At the HSE level, Ca1 Cr1 O4 (space group I41/amd, tetragonal) shows a calculated electronic band gap of 3.70 eV.
According to r²SCAN+U, Fe1 Li1 Mg1 O8 V2 (space group Cm, monoclinic) (element: Li) has an average binding energy of the Li atoms of 4.85 eV/atom, an average potential vs. Li metal for complete Li removal of 4.85 V, a relative volume increase over the lattice with all lithium extracted of 4.0 %, an energy above the convex hull of competing phases for the host emptied of all lithium of 85 meV atom⁻¹ and an average voltage for full Li extraction of 4.85 V.
At the PBE0 level, AlCr(BO3)2 (space group R-3) shows a PBE0 band gap of 5.77 eV.
At the GGA-PBE level, As1 Ge3 La5 (space group P63/mcm, hexagonal) shows a calculated electronic band gap of 0.00 eV.
According to r²SCAN, Bi1 Cl4 Li1 (space group I41/a, tetragonal) has a net magnetic moment μ of 0.00 μB per atom.
According to GGA-PBE, TbB2H2 (space group P-3m1) has a calculated density of 7.29 g/cm3, a ΔE vs. competing phases of 371 meV atom⁻¹ and an electronic density of states at the Fermi level N(EF) of 0.18 per eV per atom.
At the r²SCAN level, MnUF6 (space group R-3) shows a volume per atom of 18.4 Å³/atom.
According to r²SCAN, H2 K1 S2 Tl1 (space group I4/m, tetragonal) has a calculated density of 4.05 g/cm3, a ΔE vs. competing phases of 7 meV atom⁻¹ and an E_coh per atom of 2.85 eV/atom.